Simulation summary

When Mg3Sc4Se8 (C2/m) is calculated with hybrid DFT (HSE06), the density of states within about 0.4 eV of the Fermi energy is 0.249 states/eV per atom. When a neutral native Ga interstitial in Mg2Pt3Ga2 (R-3m) (28 atoms/cell) is calculated with DFT (r2SCAN), the density of states within about 0.4 eV of the Fermi energy is 0.200 states/eV per atom. We ran DFT (r2SCAN) on the neutral N vacancy (next to 3 Mo and 3 Nb) in Nb3MoN4 (P-6m2) (32 atoms/cell) and found that its density of states within about 0.4 eV of the Fermi energy is 0.332 states/eV per atom. We ran DFT (r2SCAN) on P substituting for C (site 2 of 4) in Zr6NbMoC8 (C2/m) (1 in 24) (remark: doubtful: the cells may differ in a second way, such as a distortion that only some of them made, so their differences needn't come from the stated change) and found that its density of states within about 0.4 eV of the Fermi energy is 0.196 states/eV per atom. We ran hybrid DFT (HSE06) on neutral B in an interstitial position in Zr4PN2 (Cmcm) (28 atoms/cell) and found that its density of states within about 0.4 eV of the Fermi energy is 0.339 states/eV per atom. When A15 Nb3Pt (Pm-3n) is calculated with BEEF-vdW, the density of states within about 0.4 eV of the Fermi energy is 1.129 states/eV per atom. We ran mBEEF on LaRhPdGa2 (P4/nmm) and found that its density of states within about 0.4 eV of the Fermi energy is 0.511 states/eV per atom. We ran MVS on a neutral Au-on-Zr antisite in ZrRuAu2 (P4/mmm) (32-atom cell) (remark: doubtful) and found that its density of states within about 0.4 eV of the Fermi energy is 0.398 states/eV per atom. We ran DFT (PBEsol) on HfPt5Al (P4/mmm) and found that its density of states within about 0.4 eV of the Fermi energy is 0.359 states/eV per atom. We ran hybrid DFT (HSE06) on neutral Nb on the Mn site in ZrNbMn4 (F-43m) (24 atoms/cell) and found that its density of states within about 0.4 eV of the Fermi energy is 0.439 states/eV per atom, its spin polarization near the Fermi level is 9.02 %, its net spin magnetic moment per cell is 37.23 μ_B and its maximum local spin moment is 3.445 μ_B. We ran hybrid DFT (HSE06) on I substituting for S in NbS (P-3m1) (1 in 18) and found that its density of states within about 0.4 eV of the Fermi energy is 0.496 states/eV per atom. When Hf7Ta (Im-3m) is calculated with hybrid DFT (HSE06), the density of states within about 0.4 eV of the Fermi energy is 1.523 states/eV per atom and the maximum zone-centre phonon frequency ω_max of the modelled cell is 131.7 cm^-1. We ran HISS on a Sn atom occupying a Ge lattice site in LaPd4Ge2 (P4_2/mnm) (on 1 of 8 sublattice sites) and found that its density of states within about 0.4 eV of the Fermi energy is 0.405 states/eV per atom. When the neutral B vacancy in CaLaPt2Ni6B2 (P6/mmm) (36 atoms/cell) is calculated with DFT (r2SCAN), the density of states within about 0.4 eV of the Fermi energy is 0.599 states/eV per atom. We ran DFT (r2SCAN) on a Co atom occupying a Ni lattice site in MoNi2Cu (P4/mmm) (on 1 of 16 sublattice sites) and found that its density of states within about 0.4 eV of the Fermi energy is 0.788 states/eV per atom. When the neutral C vacancy (site 2 of 3) in Hf4VC5 (R-3m) (30 atoms/cell) is calculated with DFT (PBEsol), the density of states within about 0.4 eV of the Fermi energy is 0.221 states/eV per atom. When an Al atom occupying a Zn lattice site (site 1 of 2) in Ca2Zn3 (Immm) (8.33% Al-doped) is calculated with DFT (PBEsol), the density of states within about 0.4 eV of the Fermi energy is 0.529 states/eV per atom. When As substituting for S (site 1 of 4) in W3SnS4Se4 (Pm) (1 in 8) is calculated with DFT (LDA), the density of states within about 0.4 eV of the Fermi energy is 0.365 states/eV per atom. When the neutral Nb vacancy in a sheet of NbSn2S6 (36 atoms/cell) is calculated with DFT (PBEsol), the density of states within about 0.4 eV of the Fermi energy is 0.460 states/eV per atom. We ran DFT (r2SCAN) on neutral Ag on the Sc site in Sc3Ag4Ge2 (P31m) (27 atoms/cell) and found that its density of states within about 0.4 eV of the Fermi energy is 0.470 states/eV per atom. When Zr2TiC3 (I4/mmm) is calculated with HSE03, the density of states within about 0.4 eV of the Fermi energy is 0.112 states/eV per atom. When the neutral Ta vacancy (site 1 of 3) in Ta3MoSi2C6 (P3m1) (48 atoms/cell) is calculated with HISS, the density of states within about 0.4 eV of the Fermi energy is 0.300 states/eV per atom. We ran DFT (PBEsol) on neutral B in an interstitial position in Ba6AgN (R-3) (32 atoms/cell) and found that its density of states within about 0.4 eV of the Fermi energy is 1.130 states/eV per atom. When Ag substituting for Ti in MoSi2-type Ti2Pd (I4/mmm) (1 in 18) is calculated with r2SCAN+D3(BJ)+SOC, the density of states within about 0.4 eV of the Fermi energy is 0.825 states/eV per atom.